Calculated properties

fluorine-passivated Si(100)-2×1 surface with a single F on every dimer atom, N atom (bonded to 2 C and Ti, and to Si of the surface) of intact adsorbed Ti(NMe2)4, adsorbed at a surface density of 0.85 × 10¹⁴ per cm²
functional: PBEsol ΔSCF on r2SCAN+rVV10 geometries
remark: its lab check passed, but had no case like this; partly dissociated, with a bond stretched by over 18%; at best metastable, as a reacted form is lower
N 1s BE (vs. E_vac of the adsorbate-free surface, one-point calibration to experiment): 404.98 eV

pristine (0001) facet of β-phase Si₃N₄, N atom (bonded to 2 C and Zr, and to Si of the surface; one of 3 alike) of intact adsorbed Zr(NEtMe)4, adsorbed at a surface density of 0.67 × 10¹⁴ per cm²
functional: PBEsol ΔSCF on r2SCAN+rVV10 geometries
remark: its lab check passed, but had no case like this; the surface is metastable, as it has a lower form; partly dissociated, with a bond stretched by over 18%
N 1s BE (vs. E_vac of the adsorbate-free surface, one-point calibration to experiment): 404.65 eV
N 1s binding energy shift relative to the substrate peak: 1.84 eV